Calculated properties

Q: What does DFT-r2SCAN give for Bi2SnTe2F [P-3m1]?
A: The formation energy is -0.6 eV/atom.

Q: What does r2SCAN+rVV10 give for Nb2PTe2 [P-3m1]?
A: The volume is 23 Å³/atom.